With HSE06, we obtain for substrate-free 1L 2H-MoSe2 with one Bi adatom (remark: such sites, shapes and spins missed their lab check) a Δz of Bi above the outermost atomic plane (q = -1) of 2.80 angstrom and a Bader charge of Bi for the defect in charge state -1 of -0.08 e.